Computed values

According to r2SCAN meta-GGA, an O vacancy holding one H in amorphous InGaZnO4 of low density (5.53 g/cm³) (charge -1, with H bonded to Ga at 1.55 Å, and 2.60 Å from the nearest O) (remark: a learned potential made the glass; this method's wavenumbers just missed their lab check) has a frequency of the highest harmonic H mode of 1940 1/cm and a net atomic charge of H from Bader analysis of -0.39 e.